Simulation summary

With PBEsol+DMFT, we obtain for the Re-Fe compound Re5Fe in Cmmm (at the lattice parameters of Mn5Fe) a highest instantaneous on-site magnetic moment of the d electrons of 1.812 μB and a quasiparticle mass enhancement of 1.218.